r2SCAN molecular dynamics gives one impact of a neutral 25 eV Ar atom on bare monoclinic HfO2(001) in a rearranged form (perpendicular incidence, path 1.65 Å from one O lying 0.1 Å below the top and 1.17 Å from a second O lying 1.7 Å below the top, slab temperature 0 K, depths referenced to the highest host atom, positive downward) (remark: the total energy wasn't well conserved; one trajectory, not a mean) a change in potential energy ΔU at t = 34.6 fs of 7.72 eV, a change in potential energy ΔU at t = 40.8 fs of 8.57 eV, a change in potential energy ΔU at t = 85.1 fs of 13.44 eV, a change in potential energy ΔU at t = 143.1 fs of 12.61 eV, a change in potential energy ΔU at t = 185.1 fs of 10.61 eV and a change in potential energy ΔU at t = 242.1 fs of 11.74 eV.